Calculations on Cr2WMoO8 (space group P2) with DFT-r2SCAN (remark: the magnetic order is undecided) yield a net magnetization of 0.00 μB per atom.
Calculations on NaSrP (space group P-62m) with DFT-r2SCAN yield a net magnetization of 0.00 μB per atom.
With DFT-PBE, we obtain for Sc4Hf3O12 (space group R3) a net magnetization of 0.00 μB per atom.
With r²SCAN+rVV10, we obtain for MnCrS2 (space group Pmc2_1, orthorhombic) (remark: the magnetic order is undecided) a net magnetization of 0.25 μB per atom.
Calculations on Ca2CrO3 (space group Immm, orthorhombic) with DFT-r2SCAN yield a net magnetization of 0.00 μB per atom.
With DFT-r2SCAN, we obtain for C15 ScAl2 a net magnetization of 0.00 μB per atom.
Calculations on Sr6NiZnSn (space group Immm, orthorhombic) with DFT-r2SCAN yield a net magnetization of 0.00 μB per atom.
Calculations on Mn7B8 (space group Cm, monoclinic) with DFT-PBE yield a net magnetization of 0.59 μB per atom.
Calculations on (C4H8S2)(C2I2) (space group C2/m, monoclinic) with r²SCAN+D4 yield a net magnetization of 0.00 μB per atom.
Calculations on SmNi2Sn2 (space group P2_1/m, monoclinic) with DFT-PBE (remark: 4f moments left out) yield a net magnetization of 0.00 μB per atom.
Calculations on EuNi2Ru2B4 (space group P-4) with DFT-PBE yield a net magnetization of 0.73 μB per atom.
Calculations on NaFe2O3 (space group P-1, triclinic) with DFT-r2SCAN yield a net magnetization of 0.00 μB per atom.
Calculations on V2Rh3PtGe2 (space group P-4m2, tetragonal) with DFT-PBE yield a net magnetization of 0.00 μB per atom.
With DFT-r2SCAN, we obtain for Cs2NaTaS4 (space group Cmc2_1, orthorhombic) a net magnetization of 0.00 μB per atom.
Calculations on CdRuBr6 (space group C2) with r²SCAN+rVV10 yield a net magnetization of 0.00 μB per atom.
Calculations on PbI2 (space group Cmmm) with DFT-PBE yield a net magnetization of 0.00 μB per atom.